Simulation summary

- wurtzite GaN (P63mc), interstitial N next to interstitial N, charge +2, atom: Ga with 5 N at 1.85 to 2.39 Å and 2 Ga at 2.68 Å, 1.9 Å from the defect: r²SCAN Bader charge of Ga (ground state) 1.59 e, change in the Bader charge of Ga (from the perfect crystal) -0.02 e
- indium gallium zinc oxide (InGaZnO4) (No. 10), oxygen self-interstitial complexed with an oxygen self-interstitial, Ga and Zn ordered in rows, charge -2, on the O site with 2 Ga at 1.89 to 1.90 Å and 2 Zn at 1.99 to 2.34 Å, atom: Ga with 6 O at 1.85 to 2.25 Å, 1.9 Å from the defect: r²SCAN Bader charge of Ga (ground state) 1.96 e, change in the Bader charge of Ga (from the perfect crystal) 0.03 e